## rutile TiO2 [P42/mnm], Y on Ti's site, charge -1, atom: O with 2 Ti at 1.89 to 1.90 Å and 1 Y at 2.19 Å, 2.2 Å from the defect
PBEsol ΔSCF on r²SCAN geometries results
remark: such values missed their lab check
core-level O 1s binding-energy shift (relative to the perfect crystal): -0.16 eV

## a-ZrO2-coated a-Al2O3, O atom (bonded to 3 Al at 1.75 to 1.93 Å; 1.2 Å from the defect's centre; 3.2 Å into the amorphous Al2O3 from the interface) at an O vacancy (charge +2; 3.1 Å into the amorphous Al2O3 from the interface) in a stack
PBEsol ΔSCF on HSE06 geometries results
remark: atoms' shifts narrowly missed their lab check; one small model of the interface; includes a wider rearrangement of the stack; atoms move off their sites; the defect has rebonded away from its first site
core-level O 1s binding-energy shift (relative to the same atom without the defect): 1.16 eV
initial-state part of the O 1s shift (relative to the same atom without the defect): 1.15 eV
final-state (screening) part of the O 1s shift (relative to the same atom without the defect): 0.01 eV